Calculated properties

Compound; Symmetry; System; Theory; Remark; Result
low-cristobalite SiO₂(101) (single-silanol coverage: 4.9 nm⁻²); -; "band of the rock of CH3 bonded to Si (mixed with the antisymmetric Si-C stretch of CH3 bonded to Si; the 2nd highest in wavenumber of 3 such; 2 modes per cell) at the reacting site before the step O-SiMe3* + BCl3 → O-BCl2* + SiMe3Cl (earlier: SiMe3(NMe2) binds at O-H and loses NMe2 as HNMe2), computational cell 1.6 nm² in area"; PBEsol; such values missed their lab check in r2SCAN+rVV10; intensity-weighted mean harmonic frequency 740 cm-1
In-Ga-Zn oxide (amorphous, 4:2:3 metal atomic ratio); -; "In atom (bonded to 4 O and 1 H; to 4 O without the defect; 2.03 Å from the defect) at an O vacancy holding one H (charge -1; as H on metal; the missing O was bonded to 2 In and 2 Zn; nearest metals In at 1.7 Å, In at 2.1 Å, Zn at 2.3 Å, Zn at 2.3 Å and In at 3.2 Å)"; LAK on r2SCAN geometries; "such values missed their lab check, which had only other elements; a learned potential made the glass; metals trap two of the electrons, and in HSE06 such forms are almost never as stable as charge +1"; ¹¹⁵In quadrupolar coupling constant C_Q -338 MHz
CuAl₂; I4/mcm, tetragonal; free-standing 4.8 nm thick (110) film, 45-layer slab, Al-terminated on both sides, outermost Al–Al interlayer spacing 1.35 Å before relaxation; r2SCAN; not checked against measurements; "excess energy with respect to bulk at 0 K with metallic aluminum as the reference for surplus atoms 0.042 eV atom⁻¹; excess energy per unit nominal surface area at 0 K with metallic aluminum as the reference for surplus atoms 1.12 J m-2"
β-Si₃N₄; -; palladium incorporated on the silicon sublattice (PdSi), charge -2, spin 1, about Cs symmetry, nucleus: N with 2 Si at 1.62 to 1.64 Å and 1 Pd at 2.03 Å, 2.03 Å from the atom with the most spin, mean of 2 alike; DD-PBE0 on HSE06 geometries; -; "isotropic part of the nitrogen-14 hyperfine tensor 4.46 MHz; ¹⁴N anisotropic hyperfine constant b (A∥ = a + 2b) 1.60 MHz; ¹⁴N NQCC -1.35 MHz; Voronoi spin population of the atom 0.098 electrons"
polar orthorhombic (Pca21) HfO2 with In on 6.25% of the cation sites and compensating vacancies on 1.56% of the O sites; -; (001) film at 0% biaxial strain, one quasi-random Hf30In2O63 cell, uniform polarization reversal with the polar and spacer layers swapping roles; HSE06 on r2SCAN+rVV10 geometries; not checked against measurements; polarisation switching barrier 66.1 meV per formula unit
argutite (GeO₂); -; nitrogen–arsenic complex (NO–AsGe), minimum-energy configuration at every charge state; HSE06; not checked against measurements; "formation energy change ΔE_form of the defect in charge state 0 for a -1.5% hydrostatic change in cell volume 14 meV; formation energy change ΔE_form of the defect in charge state 0 for a +1.5% hydrostatic change in cell volume -16 meV; change in defect formation energy at -2% biaxial strain in the (001) plane for charge state 0 34 meV; change in defect formation energy at +2% biaxial strain in the (001) plane for charge state 0 -60 meV; formation energy relative to the unstrained crystal at -1% strain under [100] uniaxial stress, defect charge 0 6 meV; formation energy relative to the unstrained crystal at +1% strain under [100] uniaxial stress, defect charge 0 -6 meV"
Si(111), with one OH on each top Si atom; -; ordered monolayer of the aminosilane C22H49NSi (O-H* + R-SiMe2(NMe2) → O-SiMe2R* + HNMe2, R = octadecyl), surface density 2.61 molecules per nm², 1 in each cell; optB88-vdW on rev-vdW-DF2 geometries; "this kind of calculation missed its lab check; such changes were mostly too negative"; Φ_coated − Φ_uncoated (step in E_vac at zero band bending) -0.19 eV
m-HfO₂; -; niobium–indium complex (NbHf–InHf), minimum-energy configuration at every charge state; HSEsol; "the supercell may bias an open shell's anisotropy; not checked against measurements"; "gradient of formation energy against tensile biaxial strain, (001) plane, charge -1, p-type limit (EF at VBM) -24 meV/%; rate of change of formation energy with axial tensile strain, stress applied along [100] only, charge -1, electron chemical potential at the valence band maximum -55 meV/%"
amorphous In-Ga-Zn oxide (In:Ga:Zn = 1:1:2); -; "Ga atom (bonded to 4 O; 3.55 Å from the defect) at an O vacancy (charge +2; the missing O was bonded to 1 In and 2 Zn; nearest metals Zn at 2.0 Å, Zn at 2.4 Å, In at 2.7 Å, Ga at 3.1 Å and Ga at 3.5 Å)"; LAK on r2SCAN geometries; "such values missed their lab check; a learned potential made the glass"; ⁷¹Ga NMR quadrupolar coupling parameter C_Q -8.2 MHz
an O vacancy with added 2 H near the interface of orthorhombic Hf0.5Zr0.5O2(100) on amorphous SiO2; -; 1.9 Å into the amorphous SiO2 from interface 1; HSE06; "one site in one model; the passivant doesn't stay bonded at the defect; not checked against measurements"; reaction energy for defect passivation by H₂ molecules (negative for exothermic), Fermi level at gap centre of orthorhombic-phase Hf₀.₅Zr₀.₅O₂ -1.54 eV
the aqueous cleavage of the Si-Si bond of SiF3-SiH2F (a cluster model of silicon) by OH⁻; -; 3 further explicit waters, etchant at 1 mol/L, associative path; ωB97M-V/SMD//B3LYP-D4; "this method missed its lab check; no saddle was found, so a constrained structure stands in for it"; Gibbs energy of activation Δ‡G for TS1 measured from the isolated reactants (formation of the Si-O bond, 25 °C) 25.3 kJ/mol
O3 adsorbed on Ru(10-15) precovered with 1.2 dmpd per nm²; -; 1.69 nm² cell, dmpd: 2,4-dimethylpentadienyl; optB88-vdW//rev-vdW-DF2; "the same calculation in rev-vdW-DF2 missed its lab check on clean surfaces; an adsorbed state may be short-lived; it may split as it lands"; surface binding energy of the adsorbate, Eb (negative if bound) -4.26 eV